Simulation summary

Within PBEsol on HSE06 geometries, a carbon–nitrogen defect pair (CO–NO) in ferroelectric orthorhombic HfO2 (charge 0, spin 1/2, on the O site with 4 Hf at a mean 2.18 Å and the O site with 4 Hf at a mean 2.18 Å, about C1 symmetry, nucleus: Hf with 6 O at 2.02 to 2.22 Å and 1 N at 2.41 Å, 3.62 Å from the atom with the most spin) (remark: the electron may be partly the host's own; the isotropic part lacks core polarization) is found to have an isotropic ¹⁷⁷Hf hyperfine coupling a of 37.2 MHz and an axial ¹⁷⁷Hf hyperfine coupling b (A∥ = a + 2b) of 2.23 MHz.